First-principles data

interstitial O near the interface of amorphous SiO2 on amorphous InGaZnO4, 1.8 Å into the amorphous InGaZnO4 from interface 1, bonded to 1 In + 1 Si + 1 Zn at charge +2, bonded to 1 In + 1 Si + 1 Zn at charge -2 / DFT-HSE06 (remark: one site in one model; the defect moves or rebonds away from this site; not converged with the cell's size; this method missed its lab check) / transition level above valence band of amorphous InGaZnO4 (+1/0): 1.65 eV / transition level below conduction band of amorphous InGaZnO4 (+1/0): 0.97 eV / transition level above valence band of amorphous SiO2 (+1/0): 2.06 eV / transition level below conduction band of amorphous SiO2 (+1/0): 5.42 eV
V_GaH_2 near the interface of amorphous Al₂O₃ on amorphous InGaZnO₄, 2.2 Å into the amorphous InGaZnO4 from interface 1 / TASK (remark: one site in one model; a metastable level in HSE06; the glass itself may hold the carrier; the passivant doesn't stay bonded at the defect; includes a wider rearrangement of the stack; an unsure charge correction; a broken-symmetry spin state; the same calculation in HSE06 missed its lab check) / transition level above valence band of amorphous InGaZnO4 (+5/+4): 0.39 eV